First-principles data

## NpPt2Si2 in P4/nmm, No. 129
r2SCAN results
remark: the magnetic order is undecided
magnetic moment: 0.0 μB/atom

## Ac2NiPdO6 in R-3, No. 148
r²SCAN+rVV10 results
magnetic moment: 0.0 μB/atom

## GdBi2I4Br in P21/m
r²SCAN+rVV10 results
remark: the magnetic order is undecided
magnetic moment: 0.9 μB/atom

## WMoO6 in P2/c
HSE06 results
magnetic moment: 0.0 μB/atom

## MnInCrS4 in Imma, No. 74
r2SCAN results
magnetic moment: 0.0 μB/atom

## ReCoSi in Cmcm, No. 63
r2SCAN results
magnetic moment: 0.0 μB/atom

## SF2 in P21
r²SCAN+D4 results
magnetic moment: 0.0 μB/atom

## U2Hf3Ga3 in P63/mcm, No. 193
r2SCAN results
magnetic moment: 0.0 μB/atom

## ScCrB3 in Cmcm, No. 63
r2SCAN results
magnetic moment: 0.0 μB/atom

## TlLa5S8 in I-4, No. 82
r2SCAN results
magnetic moment: 0.0 μB/atom

## FePdCl6 in C2, No. 5
r²SCAN+U results
magnetic moment: 0.0 μB/atom

## TlAlCrF7 in Cmcm, No. 63
r²SCAN+rVV10 results
magnetic moment: 0.0 μB/atom